Simulation summary

| compound | space group | case | theory | remark | E_strain [meV/atom] |
|---|---|---|---|---|---|
| rhombohedral Sb2S2Se | R-3m | (0001) in-plane biaxial strain of -0.75% | HSE06+D3 | doubtful | 1.022 |